DFT results

Q: What does TASK give for interstitial H near the interface of amorphous HfO2 on monolayer MoS2 (0.3 Å into the monolayer MoS2 from interface 1, bonded to 1 O at charge +1, bonded to 1 Hf at charge -1) (remark: one site in one model; a metastable level in HSE06; its depth differs with its charge; the same calculation in HSE06 missed its lab check)?
A: The thermodynamic charge transition level ε(0/-1) relative to the valence band maximum of monolayer MoS₂ is 1.28 eV.